First-principles data

* WSeS in P-3m1, neutral S vacancy (site 1 of 2), 36-atom cell, from the pure elements: MS2 (remark: doubtful: it includes the strain energy of another functional's geometry) defect formation energy 3.45 eV
* Rh-Cu-Al compound RhCu₅Al₆ in Pmmm, neutral aluminum-on-copper antisite (Al_Cu) (next to 8 Al, 5 Cu and 1 Rh), supercell of 24 atoms: DFT (r2SCAN) density of states within about 0.4 eV of the Fermi level 0.222 states/eV per atom
* Au-Ga compound AuGa in Pnma, (001) slab, film thickness 12.6 Å: DFT (r2SCAN) work function 4.28 eV
* HfMoC in P3m1, neutral Mo vacancy, 27-atom cell: WC density of states within about 0.4 eV of the Fermi level 0.604 states/eV per atom